CF3/a-Al2O3 with 7.2 surface OH groups per nm² (coverage 0.90 per nm², intact) was studied in HSE06-D3//r²SCAN+rVV10 (remark: not checked against measurements; one small patch, and a learned potential made the glass; the surface is metastable, as it has a lower form), where its adsorption energy E_ads (negative = exothermic) equals -0.29 eV.
aqueous [Ag(C10H12N2O8)(H2O)]³⁻ (roughly trigonal bipyramidal, singlet, ligand bound by 2 amine N and 2 carboxyl O; ligand, in any protonation state: ethylenediaminetetraacetate) was studied in B3LYP-D4/C-PCM with no outer waters, where its internuclear distance between the most positively charged H and the O bonded to it equals 0.992 Å, its zero-point energy correction equals 680.7 kJ mol⁻¹ and its number of atoms coordinated to Ag equals 5.
A Ti–Si defect pair (Ti_Si–Si_N) in beta-silicon nitride (charge +3, spin 1, on the N site with 3 Si at a mean 1.74 Å, about Cs symmetry, nucleus: Si with 4 N at 1.72 to 1.80 Å, 3.67 Å from the atom with the most spin, mean of 2 alike) was studied in HSE06 hybrid DFT (remark: the isotropic part lacks core polarization), where its ²⁹Si principal hyperfine coupling constant (smallest in magnitude) equals -2.29 MHz, its intermediate-magnitude principal value of the ²⁹Si hyperfine tensor equals -2.39 MHz and its ²⁹Si HF tensor principal value Aii (largest in magnitude) equals -3.61 MHz.
a free-standing (011) film of 5 cation layers cut from polar orthorhombic (Pmn21) HfO2 (indexed on a 3.4 × 5.1 × 3.8 Å cell, with 1 HF taken up on each face per 43 Å² cell, faces named by its polarization as cut) was studied in r²SCAN+rVV10 (remark: not checked against measurements; the film left that phase as it relaxed, and what it became depends on the search), where its average bond length d_avg in cation layer 1 counted from the face on the positive side of the polarization equals 2.112 Å, its average bond length d_avg in cation layer 2 counted from the face on the positive side of the polarization equals 2.120 Å, its average bond length d_avg in cation layer 3 counted from the face on the positive side of the polarization equals 2.119 Å, its average bond length d_avg in cation layer 4 counted from the face on the positive side of the polarization equals 2.116 Å and its average bond length d_avg in cation layer 5 counted from the face on the positive side of the polarization equals 2.109 Å.
A (221) slab of titanium nitride (TiN) in Fm-3m (unreconstructed, vicinal to Ti-ended (111), lowest-energy edge termination in PBEsol at midway chemical potentials, whose least coordinated atom is Ti with 3 neighbours, with 0.67 more N atoms per period than the crystal and its terraces would have) was studied in RPBE on rescaled PBEsol geometries (remark: not checked against measurements), where its γ_surf (chemical potentials midway between the pure elements' limits) equals 2.71 J/m².
a vacancy on the Si site near the interface of SiO2 and relaxed Si0.25Ge0.75 (001) (1.0 Å into the Si0.25Ge0.75 from interface 1, at a site bonded to 1 Ge + 1 O + 2 Si, Fermi level at the VBM of Si0.25Ge0.75, against Si) was studied in HSE06 hybrid DFT (remark: one site in one model; includes a wider rearrangement of the stack; not checked against measurements), where its defect formation energy in charge state +2 equals 3.65 eV and its defect formation energy in charge state -1 equals 2.77 eV.
Within PBE0-D4//rev-vdW-DF2, solid Sc(C8H13O3)3 (C8H13O3 has SMILES CC([O-])=CC(=O)OC(C)(C)C) (molecular crystal, space group P21/c, 4 formula units per primitive cell, hypothetical packing copied from the Fe analogue) (remark: the same calculation in rev-vdW-DF2 missed its lab check on differences between like compounds) is found to have a vibrationless sublimation energy Δ_subE at 0 K of 136.7 kJ mol⁻¹, an estimated sublimation enthalpy ΔH_sub at 298 K (static ΔE_sub − 2RT) of 131.7 kJ mol⁻¹ and a ΔE_disp (D4 part of the static sublimation energy) of 168.1 kJ mol⁻¹.
Within HSE06 + Boltzmann transport with a constant mean free path, Ta2NiSe7 in C2/m (r2SCAN structure, axes b < a < c) (remark: not checked against measurements; without dispersion, so weakly bound layers or chains may lie too far apart; its Fermi surface is small, so slight doping could change this greatly) is found to have a transverse orbital magnetoresistance Δρ/ρ at Bλ = 100 T nm (averaged over three axes) of 2.1 %, a transverse orbital magnetoresistance Δρ/ρ at Bλ = 1000 T nm (averaged over three axes) of 52 %, an orbital contribution to the longitudinal magnetoresistance at Bλ = 100 T nm, averaged over x, y and z of 0.90 % and an orbital contribution to the longitudinal magnetoresistance at Bλ = 1000 T nm, averaged over x, y and z of 7.7 %.
Within r2SCAN meta-GGA, the Σ7 (21-30)[0001] symmetric tilt grain boundary in hcp Ru (pulled along its normal at 0 K with the lateral lattice held, 54-site bicrystal 4.3 Å across at its narrowest with boundaries 12 Å apart, 450 eV cutoff, strain counted from the clean bicrystal's length) (remark: not fully relaxed) is found to have a largest void radius at 15% strain (measured to the nearest nucleus) of 2.7 Å and a largest lateral slip between neighbouring atoms at 15% strain of 1.1 Å.
Within HSE06 hybrid DFT, B substituting for Si, plus added H, near the interface of the HfO2/SiO2 stack on Si0.75Ge0.25(001) strained to Si (0.0 Å into the Si0.75Ge0.25 from interface 1, the upper (001) face of Si0.75Ge0.25 against SiO2) (remark: one site in one model) is found to have a net spin moment of the cell at charge 0 of 0.00 μ_B.
Within optB88-vdW//rev-vdW-DF2, the reaction TiCpCl3* → TiCpCl2* + Cl* on Si-terminated C54-TiSi2(111) precovered with 7.3 CH3 per nm² (1.36 nm² cell) (remark: the same calculation in rev-vdW-DF2 missed its lab check on clean surfaces' barriers; the barrier may be too high, as the path starts above the reactants' lowest state; the surface itself rearranges; counts from the reactant's rearranged layer; the top may be too high, as its layer is in a higher form than the reactant's; may include a further rebuilding of the surface) is found to have an ETS relative to the gas-phase reactant of 0.38 eV.
Within r2SCAN meta-GGA, an O vacancy near the interface of HfO2/SiO2 on Si0.5Ge0.5(001) strained to Si (0.3 Å into the Si0.5Ge0.5 from interface 1, the upper (001) face of Si0.5Ge0.5 against SiO2, total charge 0, reaction: Si-Si + HF → Si-F + H-Si) (remark: one path at one site in one model; an end point may not be fully relaxed; the path dips below its start; not checked against measurements) is found to have a ΔE_rxn of -0.81 eV.
An In atom (bonded to 6 O; 3.79 Å from the defect) at interstitial H (charge -1; as a hydroxyl; nearest metals In at 2.6 Å, Zn at 2.7 Å, In at 2.7 Å, Zn at 2.9 Å and Zn at 2.9 Å) in amorphous In-Zn oxide (In:Zn = 1:3) was studied in r2SCAN meta-GGA (remark: such values missed their lab check, which had only other elements; a learned potential made the glass; it may ionize in a larger cell; metals trap two of the electrons, and in HSE06 such forms are almost never as stable as charge +1; includes a lasting rearrangement of the glass), where its nuclear quadrupole interaction constant C_Q(¹¹⁵In) equals 235 MHz and its EFG asymmetry parameter η equals 0.58.
A P–P defect pair (P_Si–P_C) in 4H-silicon carbide in P63mc (on the hexagonal site of C and the quasi-cubic site of Si, net spin 1 μB at charge +1 and 0 μB at charge 0) was studied in HISS + one-dimensional multiphonon theory with HSE06 coupling (remark: one charge is never the lowest (negative U); from an extrapolated curve; depends on where the coupling is taken; such values missed their lab check badly, and real capture can be far faster), where its hole capture cross-section σp at 300 K via direct multiphonon emission, defect charge q = 0 before capture equals 2.3e-24 cm².
solid Ga2(C7H17N2O)2(Me)4 (C7H17N2O has SMILES CN(C)CC([O-])CN(C)C) (molecular crystal, space group P-1, 1 formula unit per primitive cell, hypothetical packing copied from the In analogue, an ordered model of a disordered crystal) was studied in PBE0-D4//rev-vdW-DF2 (remark: the same calculation in rev-vdW-DF2 missed its lab check on differences between like compounds; melting and decomposition are ignored; this method overstates metal-organics' vapor pressures, on average over tenfold), where its base-10 logarithm of the vapor pressure in Pa at 25 °C equals -1.2, its base-10 logarithm of the vapor pressure in Pa at 75 °C equals 1.4, its base-10 logarithm of the vapor pressure in Pa at 125 °C equals 3.4, its base-10 logarithm of the vapor pressure in Pa at 175 °C equals 4.9 and its equilibrium sublimation temperature at p = 1 Torr equals 364 K.
Within RPBE, Ni-vacancy-assisted migration of Ni-site Ti in nickel (Ni) (path: the lowest for long-range travel) (remark: this method missed its lab check) is found to have a lowest eigenvalue of the saddle-point elastic dipole tensor relative to the orientation-averaged ground state (positive for lattice expansion) of -1.7 eV, a middle eigenvalue of ΔP = P_saddle − ⟨P_ground state⟩, with ⟨ ⟩ the average over orientations (positive for lattice expansion) of 0.8 eV and a highest principal value of the activation elastic dipole tensor (saddle point minus orientation-averaged ground state, positive for expansion) of 7.8 eV.
Within HSE06 ΔSCF on r²SCAN geometries, a Se–Bi defect pair (Se_Si–Bi_Si) in silicon (Si) (charge +1, atom: Se with 3 Si at 2.41 Å and 1 Bi at 3.21 Å, part of the defect) (remark: such values missed their lab check, which had only other elements; one k-point can split like atoms by about 0.3 eV; less sure, as charge may have moved towards the hole) is found to have a ΔEB(Se 3d) relative to Se_Si (q = 0) of 0.15 eV.
Within r2SCAN meta-GGA, S on C's site next to interstitial H in C in Fd-3m (charge +1, C3v symmetry, local vibrational mode: the highest of 2, mainly a stretch of S-H) is found to have a single-mode anharmonic fundamental ν01 of 3090 1/cm, a first overtone ν02 (anharmonic) of 6103 1/cm, an anharmonic fundamental frequency with H replaced by D of 2227 1/cm, a hydrogen-to-deuterium ratio of anharmonic vibrational wavenumbers of 1.387 and a relative frequency shift due to anharmonicity Δν_anh/ν_harm of -2.4 %.
the reaction CH3CH(CH3)OH* → CH3C(CH3)OH* + H* on Mo(110) precovered with 1.7 C6H6 per nm² (1.75 nm² cell) was studied in r²SCAN+rVV10//rev-vdW-DF2 (remark: the same calculation in rev-vdW-DF2 missed its lab check on clean surfaces' barriers; any barrier to entering the layer is left out), where its ETS relative to the gas-phase reactant equals 0.03 eV.
Within r2SCAN meta-GGA, a vacancy–Ge defect pair (V_N–Ge_Al) in aluminum nitride (AlN) (charge -2) is found to have a Bader charge of one N atom 2.0 Å from the defect center of -2.19 e, a Bader charge of one N atom 2.3 Å from the defect center of -2.27 e, a Bader charge of one N atom 2.6 Å from the defect center of -2.33 e, an avg. Bader charge (3 Al sites, 2.7 Å from defect center) of 2.29 e, a Bader charge of one Al atom 2.9 Å from the defect center of 2.42 e and an avg. Bader charge (3 Al sites, 3.1 Å from defect center) of 2.41 e.
P21/c-phase Hf0.5Zr0.5O2 with 6.25% of the cation sites taken by Y and 3.12% of the anion sites taken by H (stress-free, one quasi-random Hf15Zr15Y2O62H2 cell) was studied in r2SCAN meta-GGA (remark: not checked against measurements), where its theoretical electronic band gap (counting any defect levels) equals 4.39 eV.
Within r²SCAN on HSE06 geometries, a Zr–Zr defect pair (Zr_Si–Zr_Si) in alpha-quartz silica in P3221 (charge +1, spin 1/2, about C1 symmetry, nucleus: O with 1 Si at 1.62 Å and 1 Zr at 1.90 Å, 2.51 Å from the atom with the most spin) (remark: in a test radical the isotropic part was over 25% off the all-electron value) is found to have a ¹⁷O hyperfine coupling (Axx + Ayy + Azz)/3 of -8.49 MHz and a ¹⁷O dipolar hyperfine coupling T (A∥ = a_iso + 2T) of -9.49 MHz.
A N–Mn defect pair (N_i–Mn_Ga) in gallium nitride (GaN) (in its lowest form at each charge) was studied in HSE06 hybrid DFT (remark: not checked against measurements), where its relaxation volume at charge -1, Fermi level at the top of the valence band equals 11.4 Å3, its V_rel (q = -1, EF = CBM) equals 5.3 Å3, its linear strain dependence of the formation energy under in-plane biaxial tension on (001), defect charge -1, Fermi level pinned at the valence band edge equals -224 meV/%, its strain derivative of the defect formation energy for uniaxial stress along [100] (tensile strain positive), charge state -1, EF at the VBM, minimum over defect orientations equals -99 meV/% and its formation energy change per unit tensile strain under [100] uniaxial stress, highest value over orientations, q = -1, EF at the valence band maximum equals -64 meV/%.
A silicon–oxygen divacancy (V_Si–V_O) in zirconium silicate (ZrSiO4) in I41/amd (charge -3, spin 1/2, about Cs symmetry, nucleus: Si with 4 O at 1.62 Å, 3.65 Å from the atom with the most spin) was studied in HSE06 hybrid DFT (remark: the isotropic part lacks core polarization), where its Si-29 contact hyperfine constant equals -21.0 MHz and its b(²⁹Si) (A∥ = a + 2b) equals -1.04 MHz.
Within DD-PBE0 on HSE06 geometries, an interstitial Zn atom in germanium (Ge) (at the measured lattice, charge +1, spin 1/2, about Td symmetry, nucleus: Zn with 10 Ge at 2.56 to 2.88 Å, part of the defect and with the most spin) (remark: probably depends on the cell's size; the isotropic part lacks core polarization) is found to have an isotropic hyperfine coupling constant of ⁶⁷Zn of 759 MHz and a b(⁶⁷Zn) (hyperfine convention A∥ = a + 2b) of 0.00 MHz.
Within r²SCAN+rVV10//rev-vdW-DF2, Ir(EtCp)(chd) adsorbed on Ir(100) (chd: 1,3-cyclohexadiene) (remark: the same calculation in rev-vdW-DF2 missed its lab check on binding energies; an adsorbed state has a lower form, perhaps behind a barrier) is found to have a harmonic free energy of adsorption at 10 Pa and 200 °C of -0.61 eV, a harmonic free energy of adsorption at 10 Pa and 300 °C of -0.33 eV and a harmonic free energy of adsorption at 10 Pa and 400 °C of -0.05 eV.
Ba on Sn's site in Zn2SnO4 in P4122 was studied in G0W0@r²SCAN + r²SCAN relaxation energies (remark: the host's gap may be too narrow; the carriers probably lie mostly on the host's atoms; not converged with the cell's size; not checked against measurements), where its (-/2-) double acceptor level above the valence band equals 1.89 eV.
An interstitial Cl atom in hafnium diboride (HfB2) in P6/mmm (another low site, Cl next to 1 B and 3 Hf, 1.28 Å from the nearest ideal B site) was studied in RPBE on rescaled r²SCAN geometries (remark: not checked against measurements), where its ΔE without ZPE vs. the lowest-energy r2SCAN site (Cl next to 2 B) equals 0.20 eV.
gaseous Ru(C6H6)2 (name: bis(benzene)ruthenium) was studied in binary-encounter-Bethe (BEB) theory on G0W0 levels//ωB97X-D3(BJ) (remark: not checked against measurements), where its electron-impact TICS at 8 eV equals 0.740 Å², its electron-impact TICS at 10 eV equals 2.68 Å², its electron-impact TICS at 12 eV equals 5.14 Å², its electron-impact TICS at 15 eV equals 9.74 Å², its electron-impact TICS at 20 eV equals 17.6 Å² and its electron-impact TICS at 30 eV equals 28.6 Å².
An O atom (bonded to 3 Co of the surface) of the adsorbed product of the step OMe* → O* + CH3* (earlier: OMe is adsorbed alone) on bare Co(0001) surface (coverage 1.19 per nm²) was studied in r²SCAN on r²SCAN+rVV10 geometries (remark: the product may have lower forms), where its Bader charge on O in the ground state equals -0.97 e, its final-state partial charge on O from Bader analysis, including the charge of the core hole equals -0.71 e, its ground-state μ_spin(O) equals 0.21 μ_B, its O atomic spin moment (core-hole state) equals 0.10 μ_B and its Bader electrons gained by the adsorbate upon core-hole creation (overestimates the charge transfer) equals 0.76.
Within RPBE//rev-vdW-DF2, the reaction Hf(N(CH3)2)(NH2)(Cp)* → Hf(HN(CH3)2)Cp(NH)* on Hf/N-terminated HfN(100) (remark: this method puts whole depositions too far uphill) is found to have a reaction energy at infinite separation of the adsorbed species of 1.09 eV.
gaseous HI (name: hydrogen iodide) was studied in G0W0@ωB97X-D3(BJ)//ωB97X-D3(BJ) (remark: not checked against measurements), where its EB of occupied level 3 (numbered from the HOMO, degenerate levels grouped) equals 21.9 eV.